At the rSCAN level, ordered Sc0.5Al0.5N (P4/mmm) shows a V/N of 10 Å³ per atom. According to DFT (PBEsol), the hafnium titanium tantalum oxide Hf2TiTaO8 (P2) has a V/N of 13 Å³ per atom.